Computed values

Task: estimate the DD-RSH-CAM result for F on Se's site in As2Se3 in C2/m (on the 4i site with 3 As neighbours at a mean 2.64 Å).
Answer: shortest F–As bond length, q = +1 1.76 angstrom, off-center distance of the F dopant, charge state +1 0.90 angstrom, shortest F–As bond length, q = -1 1.78 angstrom and off-center distance of the F dopant, charge state -1 1.04 angstrom